{"compound": "V5P3N", "space_group": "P63/mcm", "system": "compare: mixture", "method": "PBEsol", "volume calculated with the PBEsol functional [Å³ per atom]": 11.15, "formation energy calculated with the PBEsol functional [eV atom⁻¹]": -0.990, "PBEsol max. site moment [μ_B]": 0.00}
{"compound": "orthorhombic TiV6W5", "space_group": "Immm", "system": "compare: elements", "method": "PBEsol", "volume calculated with the PBEsol functional [Å³ per atom]": 14.22, "formation energy calculated with the PBEsol functional [eV atom⁻¹]": -0.057, "PBEsol max. site moment [μ_B]": 0.00}
{"compound": "monoclinic Nd4Mg3Co2", "space_group": "P2/m", "system": "compare: elements", "method": "PBEsol", "remark": "4f levels left out", "volume calculated with the PBEsol functional [Å³ per atom]": 24.44, "formation energy calculated with the PBEsol functional [eV atom⁻¹]": -0.092}
{"compound": "cubic Pd3Se4", "space_group": "Fd-3m", "system": "compare: mixture", "method": "PBEsol", "volume calculated with the PBEsol functional [Å³ per atom]": 20.39, "formation energy calculated with the PBEsol functional [eV atom⁻¹]": -0.313}